r2SCAN meta-GGA gives zircon-type scandium orthovanadate a density of 3.78 g/cm³, an energy above competing phases of -55 meV/atom and a cohesive energy of 6.48 eV/atom. Experimentally, it has a density of 3600 kg/m³. r2SCAN+rVV10 gives the (103) facet of KAgSn$_{3}$ in I4mm a surface energy of 0.6 J/m2.